Simulation summary

[DFT (r2SCAN)] cubic YNi4Sn12 (space group Im-3, cubic): Ni–Sn nearest-neighbor distance = 2.54 Å, Y–Sn nearest-neighbor distance = 3.43 Å
[DFT (r2SCAN)] monoclinic Ga2Al3O8 (space group C2/m, monoclinic): Ga–O nearest-neighbor distance = 1.84 Å, Al–O nearest-neighbor distance = 1.87 Å